First-principles data

Q: What does LAK on r²SCAN geometries give for an O atom (bonded to 2 In, 1 Ga and 1 Zn; 3.31 Å from the defect) at interstitial H (charge -1; as H on metal; nearest metals Zn at 1.6 Å, In at 1.8 Å, In at 3.4 Å, In at 3.4 Å and Zn at 3.4 Å) in a-InGaZnO₄ obtained at a quenching rate of 3 K ps⁻¹ (remark: such values missed their lab check; a learned potential made the glass; usually not the lowest form at this charge; includes a lasting rearrangement of the glass)?
A: The C_Q (e²qQ/h) of ¹⁷O is -0.98 MHz.